COTe (No. 160) by rVV10 → elastic constant C33 43.46 GPa, elastic constant C44 3.54 GPa, Poisson's ratio (Hill average) 0.265
NbVO5 (P4/nmm), +2% uniaxial strain along [001] by DD-PBE0 → calculated band gap 3.25 eV
Co<sub>3</sub>Pt (No. 139), -3% uniaxial strain along [001] by PBEsol+DMFT → largest lasting moment of a d shell in the paramagnet 0.909 μB, largest instantaneous moment of a d shell 1.668 μB, mass enhancement of the quasiparticles 2.338
C<sub>16</sub>H<sub>11</sub>ClO (No. 1) by r²SCAN+rVV10 (remark: doubtful) → electron effective mass 5.41 m_e
Ru<sub>3</sub>CuAl<sub>2</sub> (No. 156) by MACE-MPA-0 (machine-learned potential) → bulk modulus 184 GPa
MgLi8 (I4/mmm) by PET-OMAD-S (machine-learned potential) (remark: doubtful: it relaxed to a cell whose proportions differ from the given one's by over 8%) → shear modulus (Hill average) 8.38 GPa, Young's modulus (Hill average) 21.45 GPa, elastic constant C11 33.28 GPa, elastic constant C12 3.42 GPa, elastic constant C13 13.43 GPa, elastic constant C33 19.30 GPa
SrAgAl<sub>3</sub>Ga<sub>3</sub> (No. 99), -1.5% biaxial strain in the (100) plane by PET-OMAD-S (machine-learned potential) → volume 19.6 Å³/atom
Fe2Ir4GaAl (P4/mmm) by r²SCAN+rVV10 (remark: without LO-TO splitting) → highest zone-center phonon 354 cm-1
Co<sub>4</sub>As<sub>4</sub>Te<sub>3</sub>Se (No. 146) by MACE-MPA-0 (machine-learned potential) → volume 17.9 Å³/atom
Li3NbS2Se2 (Cc) by MACE-MPA-0+D3(BJ) (machine-learned potential) → volume 27.4 Å³/atom
BaZrPI (No. 160) by HSE06 (remark: doubtful: it includes the strain energy of another functional's geometry) → formation energy -1.18 eV/atom
Co<sub>3</sub>Cu<sub>7</sub> (No. 8) by r2SCAN → density of states within about 0.2 eV of the Fermi level 0.545 states/eV per atom, spin polarisation near the Fermi level -51.33 %, largest spin moment on one atom 1.853 μB
NaLu2NbO6 (P21/c) by MACE-MPA-0 (machine-learned potential) → formation energy -3.16 eV/atom
ZnO (No. 156), +1.2% biaxial strain in the (0001) plane by TASK → electron effective mass 0.25 m_e [experiment: unstrained ZnO (phase not stated): electron mass = 0.24 m_e (single crystal, bare mass, above LO phonon frequency, Faraday effect)]
Pd<sub>3</sub>Mg<sub>7</sub> (No. 229) by PBEsol → volume 19.7 Å³/atom
Sr<sub>2</sub>CoH<sub>5</sub> (No. 107) by LDA → bulk modulus 52 GPa